Ga1 Pt2 Sc1 [#119] / hybrid DFT (HSE06) / ΔH_f: -1.12 eV atom⁻¹
Ni2 Si3 [#139] / DFT (LDA) / density of electronic states g(E) within roughly 0.2 eV on either side of the Fermi level: 0.401 states/eV per atom
Ge1 Hg2 P4 Sn1 [#82] / hybrid DFT (HSE06) / calculated smallest direct gap: 0.586 eV / directional harmonic mean hole mass ⟨1/m_h*⟩⁻¹: 0.103 m_e
Cu5 Sn1 [#155] / HSEsol / density of electronic states g(E) within roughly 0.2 eV on either side of the Fermi level: 0.214 states/eV per atom
Ba1 Hg2 [#74], constrained to the BaIn₂ lattice / DFT (PBEsol) (remark: without LO-TO splitting) / highest-frequency Γ mode without LO–TO splitting: 91 1/cm
In2Te [Cmcm], -2% biaxial strain in the (100) plane / DFT (r2SCAN) / a: 4.469 angstrom / b-axis lattice constant: 12.88 angstrom / unit-cell parameter c: 6.247 angstrom / calculated density: 6.598 g/cm3 / mean nearest-neighbour (NN) spacing: 3.081 angstrom / shortest center-to-vertex distance in the Te coordination polyhedron: 3.067 angstrom [measured: unstrained In2Te (phase not stated): density = 6.47 g/cm³]
As4 Ga7 P2 Sb1 [#160] / MACE-MPA-0 (machine-learned potential) / elastic stiffness constant C44: 29.99 GPa / isotropic Poisson ratio (VRH): 0.279 / hardness (Vickers, empirical estimate): 5.064 GPa / polycrystalline longitudinal sound velocity: 4.736 km s⁻¹ / polycrystalline shear wave velocity: 2.622 km s⁻¹ / Θ_D (elastic): 303.1 K
MgAg2PbSe4 [I-42m] / DFT (LDA) / density of electronic states g(E) within roughly 0.2 eV on either side of the Fermi level: 0.209 states/eV per atom
YInSe2 [R-3m] / SOGGA / lowest optical phonon frequency at Γ (imaginary shown as negative): 54.27 1/cm
TaPt5 [C2/m], -3% biaxial strain in the (001) plane / hybrid DFT (HSE06) / density of electronic states g(E) within roughly 0.2 eV on either side of the Fermi level: 0.394 states/eV per atom / strain energy: 32.31 meV/atom / half-trace of the in-plane stress tensor (compression negative): -11.38 GPa
Mo3 W5 [#119], constrained to the Nb₃W₅ lattice / DFT (r2SCAN) / ab-plane electron-phonon resistivity at 300 K: 7.194 μΩ·cm / phonon resistivity ρ_ph parallel to c at T = 300 K: 7.029 μΩ·cm / EPC constant λ: 0.316 / mean free path of electrons at 300 K: 13.81 nm
As2 Ba1 Li1 Sc1 [#119] / DFT (LDA) / ΔH_f: -1.23 eV atom⁻¹
C6 Nb1 Ti5 [#164] / HISS / lowest optical phonon frequency at Γ (imaginary shown as negative): 115.2 1/cm
Cd1 S5 Sn4 [#79] / DFT (r2SCAN) (remark: doubtful: this method may have relaxed the cell to another structure than the given one; without LO-TO splitting) / highest-frequency Γ mode without LO–TO splitting: 236 1/cm
Nb2 Pb1 [#139] / PET-OMat-S (machine-learned potential) / modulus of rigidity (Hill average): 61.30 GPa / E_VRH: 158.9 GPa / elastic stiffness constant C11: 199.3 GPa / elastic stiffness constant C12: 122.6 GPa / elastic stiffness constant C13: 84.13 GPa / elastic stiffness constant C33: 193.8 GPa
O6 Pb1 Sn1 Y2 [#148], constrained to the La₂PbSnO₆ lattice / hybrid DFT (HSE06) / calculated band gap E_g: 4.08 eV